DFT results

Calculations on a titanium–oxygen defect pair (Ti_Al–O_N) in wurtzite aluminum nitride (charge -1, spin 3/2, about C1 symmetry, nucleus: Al with 4 N at 1.85 to 1.90 Å, 5.23 Å from the atom with the most spin) with DD-PBE0 on HSE06 geometries (remark: the isotropic part lacks core polarization) yield a ²⁷Al Fermi contact coupling A_iso of 16.3 MHz and a ²⁷Al anisotropic hyperfine constant b (A∥ = a + 2b) of 0.80 MHz.
Calculations on a nitrogen–fluorine defect pair (N_O–F_O) in theta-alumina (charge -1, spin 1/2, on the O site with 3 Al at a mean 1.83 Å and the O site with 4 Al at a mean 1.93 Å, about C1 symmetry, nucleus: Al with 4 O at 1.78 to 1.85 Å, 2.6 Å from the atom with the most spin) with PBEsol on HSE06 geometries (remark: this charge is never the stable one; the isotropic part lacks core polarization) yield a ²⁷Al Fermi contact coupling A_iso of 220 MHz and a ²⁷Al anisotropic hyperfine constant b (A∥ = a + 2b) of 12.9 MHz.